First-principles data

LiBa4Bi3O12 in Im-3m, -2% uniaxial strain along [111]
functional: MS0
computed band gap: 1.16 eV